Calculated properties

compound	symmetry	method	C$_{12}$ [GPa]	C$_{13}$ [GPa]	C$_{33}$ [GPa]	C$_{44}$ [GPa]	largest single-site spin moment (m$_{max}$) [μB]	Poisson's ratio (Voigt–Reuss–Hill average)
LaAuCo2	R3m	GGA-PBEsol	71.02	77.13	131.5	25.43	1.488	0.352